Q: What does harmonic transition-state theory on rev-vdW-DF2 give for the Al–CH3 scission step Al[MeC(NMe)2](CH3)* → Al[MeC(NMe)2]* + CH3* on Al3Sc(111) (Al/Sc-terminated) (Me-amd: N,N'-dimethylacetamidinate) (remark: this method missed its lab check on barriers)?
A: The base-10 logarithm of the forward reaction rate constant in s⁻¹ at 200 °C is 1.7, the base-10 logarithm of the forward reaction rate constant in s⁻¹ at 300 °C is 3.6, the base-10 logarithm of the forward reaction rate constant in s⁻¹ at 400 °C is 5.0 and the log10 kb (s⁻¹ per site, unit coverages) at 300 °C is 8.6.

Task: estimate the transition-state theory on r2SCAN+rVV10 result for a single Sb adatom at a close-packed step on the Mo(110) surface (remark: this method missed its lab check on barriers; the slab's magnetism may be an artefact).
Answer: on-terrace surface-diffusion hopping rate per path at 25 °C 35 s⁻¹, on-terrace surface-diffusion hopping rate per path at 100 °C 5000 s⁻¹, on-terrace surface-diffusion hopping rate per path at 250 °C 1.4e+06 s⁻¹ and on-terrace surface-diffusion hopping rate per path at 400 °C 3.3e+07 s⁻¹

Q: What does r2SCAN give for an O atom (bonded to 2 In and 1 Ga; to 2 In, 1 Ga and 1 Zn without the defect; 3.50 Å from the defect) at interstitial H (charge -1; as a hydroxyl; nearest metals Ga at 2.4 Å, Ga at 2.5 Å, In at 2.6 Å, Ga at 2.7 Å and In at 2.9 Å) in amorphous In-Ga-Zn oxide (In:Ga:Zn = 1:4:1) (remark: not checked against measurements; a learned potential made the glass; metals trap two of the electrons, and in HSE06 such forms are almost never as stable as charge +1; includes a lasting rearrangement of the glass; without the cell's charged background, about 0.2 eV higher per unit of positive charge; with the core hole its sign may differ)?
A: The initial-state oxygen 1s core-electron binding energy minus its mean value in the film without defects is -0.34 eV and the initial-state oxygen 1s core-electron binding energy minus that of the same atom without the defect is -0.37 eV.

Q: What does r2SCAN + one-dimensional multiphonon theory with HSE06 coupling give for a substitutional Ag atom in diamond-cubic germanium in Fd-3m, no. 227 (net spin 1 μB at charge -2 and 0 μB at charge -3) (remark: one charge would lose its carrier to a band; the carrier changes its orbital on the way; from an extrapolated curve; such values missed their lab check badly, and real capture can be far faster)?
A: The electron capture cross-section σn at 300 K via direct multiphonon emission, defect charge q = -2 before capture is 3.3e-24 cm².

Task: estimate the r2SCAN result for interstitial H (charge 0; as H on metal; nearest metals Zn at 1.8 Å, Zn at 1.8 Å, Zn at 3.4 Å, Zn at 3.4 Å and Ga at 3.5 Å) in amorphous InGaZnO4 with a low mass density of 5.53 g cm⁻³ (remark: not checked against measurements; a learned potential made the glass; this form is never the stable one in HSE06).
Answer: standard deviation σ of the entire In, Ga and H hyperfine pattern in ESR 16.5 mT, square root of the second central moment of the full EPR spectrum due to In, Ga and H hyperfine interactions without the nucleus contributing most 3.7 mT and effective fraction of the ~170-atom cell over which the spin is delocalised (participation ratio) 0.041

Task: estimate the ωB97M-V/SMD//B3LYP-D4 with no outer waters result for the complexation reaction [Ru(H2O)6]³⁺ + C2H8N2 = [Ru(C2H8N2)(H2O)4]³⁺ + 2 H2O in water (ligand, in any protonation state: ethylenediamine) (remark: this method missed its lab check; the method's mean absolute error on like measurements is 8.1 log units).
Answer: common logarithm of the equilibrium binding constant at 25 °C 28.7 and standard reaction free energy ΔG° at 25 °C -163.9 kJ mol⁻¹

Task: estimate the ωB97X-D3(BJ) result for gaseous MoO2(Si(OSiH3)3)Br (remark: a species has a lower, rearranged form).
Answer: μ 1.07 D

Q: What does rev-vdW-DF2 give for the band of the O-H stretch of OH bonded to Al (3 modes per cell) on a-Al2O3 (7.2 OH/nm²) (1.1 nm² cell) (remark: such values missed their lab check in r2SCAN+rVV10; one small patch, and a learned potential made the glass)?
A: The intensity-weighted average harmonic wavenumber is 3744 1/cm.

Q: What does PBEsol give for a substitutional O atom in carbon in Fd-3m, no. 227 (charge +2) (remark: from a small supercell, whose images affect the defect strongly)?
A: The distance between O and its 4 nearest C neighbours is 1.66 Å and the k_stretch(O–C) for the 4 nearest C atoms is -5.8 eV/Å².

Q: What does optB88-vdW//r2SCAN+rVV10 give for the reaction Si3H8 → SiH2(SiH3)* + SiH3* (opening one of the surface's Si-O bonds) on dried amorphous SiO2 surface exposing strained Si sites (free OH density 1.4 nm⁻²) (1.45 nm² cell) (remark: r2SCAN+rVV10 missed its lab check on barriers; one patch of a glass that a learned potential made; the slab has a lower form)?
A: The activation energy from the adsorbed state is 1.18 eV and the ΔE‡ relative to the separated reactants is 0.40 eV.

Q: What does rev-vdW-DF2 give for the reaction CO* → C* + O* on Sc/Si-terminated ScSi(010) (axes c < a < b) (remark: this method missed its lab check; the program warned about an electronic state)?
A: The ETS − EIS, with the adsorbed reactant as initial state is 0.64 eV and the ETS − E(gas-phase reactant) is -1.03 eV.

Task: estimate the HSE06 + one-dimensional multiphonon theory result for the N interstitial in 4H-silicon carbide (net spin 1 μB at charge 0 and 0 μB at charge -1, in a metastable form at charge -1) (remark: from an extrapolated curve; other routes probably dominate; such values missed their lab check badly, and real capture can be far faster).
Answer: σp (direct multiphonon, 300 K, q = -1) 6.9e-20 cm², σp (direct multiphonon, 150 K, q = -1) 5.6e-20 cm², σp (direct multiphonon, 450 K, q = -1) 1.5e-19 cm², direct multiphonon hole capture coefficient at 300 K for the defect in charge state -1 6.3e-13 cm³/s and activation energy of the hole capture cross section near 300 K for charge state -1 0.03 eV